Compound, System, Theory, Remark, Result
bare TiN(100), "Mo(CO)6 adsorbed on a full inhibitor layer of ethanethiol (bound by EtSH → C2H5S* + ½ H2; 5.0 per nm²), 1.78 nm² cell, gas at 10 Pa", transition-state theory on optB88-vdW//r²SCAN+rVV10, not checked against measurements; its electronic state is in doubt; with estimated vibrations, "log₁₀ of the equilibrium fractional surface coverage of the undissociated molecule at 250 °C, reactions excluded -8.4"
amorphous HfO2 with 6.7 OH per nm², "tetrakis(dimethylamido)hafnium adsorbed on a full inhibitor layer of 1-hexyne (bound by BuCCH + OH* → C6H9* + H2O; 5.0 per nm²), less one molecule per cell,, 1.19 nm² cell", transition-state theory on ωB97M-V//r²SCAN+rVV10, not checked against measurements; one patch of a glass that a learned potential made; with estimated vibrations, Arrhenius E_des for intact molecular desorption at 250 °C 0.89 eV; base-10 logarithm of the rate constant for desorption of the intact molecule in s⁻¹ at 150 °C 8.5; base-10 logarithm of the rate constant for desorption of the intact molecule in s⁻¹ at 250 °C 10.5; base-10 logarithm of the rate constant for desorption of the intact molecule in s⁻¹ at 350 °C 11.9
amorphous SiO2 with 4.1 OH/nm², "reaction O-H* + Ir(MeCp)(chd) → O-Ir(chd)* + MeCpH (Ir(MeCp)(chd) = (1,3-cyclohexadiene)(methylcyclopentadienyl)iridium), A = 1.45 nm², P = 10 Pa", transition-state theory on ωB97M-V//r²SCAN+rVV10, r2SCAN+rVV10 missed its lab check on sticking probabilities; a lower path may exist; one patch of a glass that a learned potential made; the slab has a lower form, "log10(r_net / s⁻¹) per site at 150 °C, competing reactions neglected -12.3; log10(r_net / s⁻¹) per site at 250 °C, competing reactions neglected -10.2; log10(r_net / s⁻¹) per site at 350 °C, competing reactions neglected -8.7; log10(r_net / s⁻¹) per site at 450 °C, competing reactions neglected -7.5"
clean Cu(111), "reaction HfCp(NMe2)3 → C11H22HfN3* + H* (by C-H scission; HfCp(NMe2)3 = (cyclopentadienyl)tris(dimethylamido)hafnium) at a full inhibitor layer of butyltrihydroxysilane (bound by Si(nBu)(OH)3 → SiC4H11O3* + ½ H2; 5.4 per nm²), less one molecule per cell,, A = 1.48 nm², P = 10 Pa", transition-state theory on optB88-vdW//r²SCAN+rVV10, "not checked against measurements; a surface atom is drawn up, over an unknown barrier; from a constrained structure, not a true saddle; the inhibitors move aside, over an unknown barrier; the reference layer relaxed to a lower form; with estimated vibrations", "lg(k/s⁻¹) for the reaction starting from the adsorbed state, 250 °C -18.3"
clean Ru(0001), "reaction HfCp2Me2 → C12H15Hf* + H* (by C-H scission; HfCp2Me2 = bis(cyclopentadienyl)dimethylhafnium) at a full inhibitor layer of bis(dimethylamino)dimethylsilane (bound by SiMe2(NMe2)2 → SiC6H17N2* + ½ H2; 1.9 per nm²), slab cell with a surface area of 1.57 nm²", r²SCAN+rVV10, "not checked against measurements; the inhibitors move aside, over an unknown barrier", "final-state energy with products adsorbed, relative to reactants at infinite separation -0.16 eV"
clean W(110), "reaction MoO2Br2 → MoO2Br2* (between the inhibitors) at a full inhibitor layer of butanethiol (bound by BuSH → C4H9S* + ½ H2; 6.1 per nm²), less one molecule per cell,, A = 1.48 nm², P = 10 Pa", transition-state theory on optB88-vdW//r²SCAN+rVV10, "not checked against measurements; from a constrained structure, not a true saddle; the adsorbed precursor is ionized, so this holds only at about one per cell; the inhibitors move aside, over an unknown barrier; the reference layer relaxed to a lower form; the top may be a constrained point on the way into the layer; with estimated vibrations", "lg(k/s⁻¹) for the reaction starting from the adsorbed state, 400 °C 6.6"